Calculated properties

| formula | symmetry | system | theory | remark | result |
|---|---|---|---|---|---|
| güggenite (MgCu2O3) | - | - | r2SCAN+rVV10 | - | density of states within about 0.4 eV of the Fermi level 0.345 states/eV per atom |
| Mo3Ir | No. 223 | Ir-site Pb (Pb_Ir), 1/8 substitution | PBEsol | - | density of states within about 0.4 eV of the Fermi level 1.011 states/eV per atom |
| PdCoGe | No. 189 | Co-site Mn (Mn_Co), 1/9 substitution | PBEsol | not the ground state | density of states within about 0.4 eV of the Fermi level 0.934 states/eV per atom; spin polarisation near the Fermi level -47.52 %; net spin moment of the cell 10.37 μB; largest spin moment on one atom 3.751 μB |
| CaNiCuSi2 | I-4m2 | - | AM05 | - | density of states within about 0.4 eV of the Fermi level 0.480 states/eV per atom |
| MgCr4S8 | No. 166 | - | LDA | - | density of states within about 0.4 eV of the Fermi level 0.611 states/eV per atom; spin polarisation near the Fermi level 86.39 %; largest spin moment on one atom 2.687 μB |
| Ru3GaAl2 | Cmmm | neutral Ga-on-Al antisite, 24-atom cell | PBEsol | - | density of states within about 0.4 eV of the Fermi level 0.762 states/eV per atom |
| Co3Cu3S8 | No. 166 | - | SOGGA | - | density of states within about 0.4 eV of the Fermi level 0.613 states/eV per atom |
| ordered Hf0.375Zr0.625N | No. 166 | N-site Cl (Cl_N) (next to 3 Hf and 3 Zr), 1/16 substitution | N12 | - | density of states within about 0.4 eV of the Fermi level 0.325 states/eV per atom |
| Ti3Ir2RhIn3 | No. 189 | - | LDA | doubtful: the average over energy may be far from the value at the Fermi level itself, and can even change the other way | density of states within about 0.4 eV of the Fermi level 0.668 states/eV per atom |
| TiNbGaC | No. 187 | - | r2SCAN+D3(BJ)-ATM | - | density of states within about 0.4 eV of the Fermi level 0.302 states/eV per atom |
| Y2Cr2CoAl | No. 12 | - | LDA | - | density of states within about 0.4 eV of the Fermi level 1.233 states/eV per atom |
| In5Se6 | No. 12 | - | r2SCAN+D3(BJ)-ATM | - | density of states within about 0.4 eV of the Fermi level 0.225 states/eV per atom |
| BaCaMg | No. 107 | Mg-site Ag (Ag_Mg), 1/9 substitution | HSE06 | - | density of states within about 0.4 eV of the Fermi level 0.901 states/eV per atom |
| MgHfFe4 | No. 216 | neutral Fe antisite on the Hf site (Fe_Hf), 24-atom simulation cell | r2SCAN | - | density of states within about 0.4 eV of the Fermi level 0.785 states/eV per atom; spin polarisation near the Fermi level -53.43 %; net spin moment of the cell 38.59 μB; largest spin moment on one atom 3.106 μB |
| MgZrGa6 | No. 123 | neutral Ga antisite on the Mg site (Ga_Mg), 32-atom simulation cell | PBEsol | - | density of states within about 0.4 eV of the Fermi level 0.374 states/eV per atom |
| Nb2WS4Se2 | - | Se-site Sb (Sb_Se) in a sheet, 1/8 substitution | PBEsol | - | density of states within about 0.4 eV of the Fermi level 0.524 states/eV per atom |
| MgAg6Al | P4/mmm | Hg substituting for Al, 1 in 4 | r2SCAN+rVV10 | - | density of states within about 0.4 eV of the Fermi level 0.272 states/eV per atom |
| Zr6AlTe2 | No. 157 | Te-site P (P_Te), 1/6 substitution | PBEsol | - | density of states within about 0.4 eV of the Fermi level 0.696 states/eV per atom |
| Au5Sn | R32, No. 155 | Re substituting for Sn, 1 in 4 | HISS | - | density of states within about 0.4 eV of the Fermi level 0.311 states/eV per atom |
| PtPdTeSe3 | No. 7 | neutral Se vacancy (V_Se) (site 1 of 3), 24-atom simulation cell | PBEsol | - | density of states within about 0.4 eV of the Fermi level 0.400 states/eV per atom |
| CuO | No. 131 | Cu-site Pb (Pb_Cu), with 5% lead | HSE06 | - | density of states within about 0.4 eV of the Fermi level 0.332 states/eV per atom |
| Ti6O7 | No. 12 | O-site N (N_O) (site 3 of 4), 1/14 substitution | r2SCAN+D3(BJ)-ATM | - | density of states within about 0.4 eV of the Fermi level 0.405 states/eV per atom |
| CuBi4Te7 | P-3m1 | Ti substituting for Bi (site 2 of 2), 1 in 12 | HSE06+D3(BJ) | - | density of states within about 0.4 eV of the Fermi level 0.307 states/eV per atom |
| ordered Ta1.5Nb0.5Ru | No. 38 | - | HSE06 | doubtful: the average over energy may be far from the value at the Fermi level itself, and can even change the other way | density of states within about 0.4 eV of the Fermi level 0.595 states/eV per atom |
| C11b Cr2Al | - | Al-site Be (Be_Al), with 11.1% beryllium | SCAN | - | density of states within about 0.4 eV of the Fermi level 0.680 states/eV per atom |
| IrSn4 | No. 125 | - | rev-vdW-DF2 | - | density of states within about 0.4 eV of the Fermi level 0.369 states/eV per atom |
| Ti7BiGa4N4 | No. 8 | two solute atoms near each other | r2SCAN | - | density of states within about 0.4 eV of the Fermi level 0.443 states/eV per atom; interaction energy of the pair (negative for attraction) -3.239 eV |
| Hf5Pd3 | P4/mmm | Au substituting for Pd (site 1 of 2), 1 in 12 | r2SCAN | doubtful: the average over energy may be far from the value at the Fermi level itself, and can even change the other way | density of states within about 0.4 eV of the Fermi level 0.733 states/eV per atom |
| Mg3La4Y | No. 123 | - | r2SCAN+D3(BJ)-ATM | - | density of states within about 0.4 eV of the Fermi level 1.129 states/eV per atom |
| TiMo3Si2C6 | No. 156 | Ti-site Nb (Nb_Ti), 1/4 substitution | LDA | - | density of states within about 0.4 eV of the Fermi level 0.458 states/eV per atom |
| Co4PtNi4 | No. 139 | - | r2SCAN | - | density of states within about 0.4 eV of the Fermi level 0.866 states/eV per atom; spin polarisation near the Fermi level -67.32 %; largest spin moment on one atom 2.023 μB |
| Ta3Co | No. 223 | - | PBEsol | - | density of states within about 0.4 eV of the Fermi level 0.775 states/eV per atom |